First-principles data

F-terminated Si(100)-(2×1) (one F per dimer atom), etch step (*Si)2(*SiF)SiF + CF3(g) → (*Si)2SiF(CF3) + *SiF• (CF3• breaking the Si-Si dimer bond), 1.18 nm² cell by HSE06-D3(BJ)//r2SCAN+rVV10 (remark: its k-points omit Γ, so the gap may be too wide) -> calculated gap of the thin slab with its surface states (before the step) 1.88 eV, highest occupied level of the slab (before the step, relative to vacuum) -7.13 eV, lowest unoccupied level of the slab (before the step, relative to vacuum) -5.25 eV, calculated gap of the thin slab with its surface states (at the transition state) 1.34 eV, calculated gap of the thin slab with its surface states (with the products adsorbed) 1.62 eV
perovskite CaTiO₃ supercell of 8 formula units with 1 Ti replaced by Zn and another 2 by Ta, lowest arrangement found, stress-free, space group P1, pseudocubic axes a ≤ b ≤ c, single domain at 0 K and fixed strain by r2SCAN+rVV10 with PBEsol's Born charges and ε∞ (remark: this method missed its lab check; the cell is polar, so this may be a frozen ferroelectric's response; r2SCAN+rVV10 overestimates undoped CaTiO3's permittivity) -> lowest principal static permittivity 58.1, middle principal static permittivity 136, highest principal static permittivity 175
O-precovered Ir(211) slab (5.5 O atoms/nm²) with adsorbed Ir(acac)3, 1.82 nm² cell, acac: acetylacetonate by rev-vdW-DF2 (remark: the layer rearranges into a higher form than its reference, and a lower one may exist; the search may have missed a lower arrangement of the layer) -> net Bader charge on the adsorbate 0.36 e, work function change on adsorption -2.16 eV, highest harmonic wavenumber of the adsorbate 3114 cm-1
wurtzite AlN, Sr-on-Al substitution, net spin 2 μB at charge +1 and 1 μB at charge 0 by DD-r2SCAN (remark: from an extrapolated curve; such barriers missed their lab check, and real ones can be far lower) -> classical capture barrier from the configuration-coordinate curves (hole capture at charge 0) 0.07 eV